DFT results

According to PET-OMat-S (machine-learned potential), Sn5Si6 (C2/c) has a volume of 22.4 Å3/atom.
At the DFT-PBEsol level, H12CrN4Cl2I (C2/m) shows a volume of 12.9 Å3/atom.